formula & system & functional & remark & relative energy (references: bulk monoclinic P21/c and free H$_{2}$O, 0 K) [meV per cation] \\
\hline
isolated slab with 8 metal-atom layers built from bulk P21/c Hf$_{0.5}$Zr$_{0.5}$O$_{2}$ in the ($\bar{1}$01) orientation & Hf and Zr on alternating planes, each surface covered with 5 H$_{2}$O per 35 Å² cell & PBEsol on r²SCAN+rVV10 geometries & not checked against measurements & -261.3 \\
isolated slab with 6 metal-atom layers built from bulk P21/c HfO$_{2}$ in the (001) orientation & after adsorption of 1 H$_{2}$O per 26 Å² on each of the two surfaces & r²SCAN+rVV10 & not checked against measurements & 171.7 \\